Calculated properties

r²SCAN predicts that Li2Rh3Si5 (Ibam) has a G-modulus of 58 GPa and a Young's modulus of 152 GPa.

r²SCAN gives NO7Sc8 (R-3m) a G-modulus of 121 GPa and a Young's modulus of 300 GPa.

PBEsol predicts that Lu2SnN (P63/mmc) has a G-modulus of 74 GPa and a Young's modulus of 181 GPa.

r2SCAN+U predicts that Al2Ba8Mg2O30OsSr2Ta2W3 (Immm) has a G-modulus of 91 GPa and a Young's modulus of 229 GPa.

PBEsol gives As2Cu4Mg (P42/mnm) a G-modulus of 32 GPa and a Young's modulus of 88 GPa.

r²SCAN predicts that C3Mo2Ti (P63/mmc) has a G-modulus of 229 GPa and a Young's modulus of 559 GPa.

r²SCAN predicts that Ag3Au2In (C2/m) has a G-modulus of 23 GPa and a Young's modulus of 64 GPa.

r2SCAN+rVV10 gives Bi2O5Te (P1) a G-modulus of 30 GPa and a Young's modulus of 75 GPa.